DFT results

When Sn3S5Se (P3m1) (-2.25% biaxial strain in the (0001) plane, other dimensions held) is calculated with r2SCAN+D3(BJ), the electron effective mass m* is 0.35 mₑ. We ran DFT-r2SCAN on ThGeO4 (thorium germanate) (No. 88) ((001)-plane biaxial strain: -1.5%) and found that its electron effective mass m* is 0.69 mₑ. We ran DFT-PBE on Rb2Pd3Te4 (No. 70) ([100] axis strained uniaxially by +3%) and found that its electron effective mass m* is 0.56 mₑ. When SnGeSiO6 (No. 3) is calculated with DFT-PBE, the electron effective mass m* is 0.48 mₑ.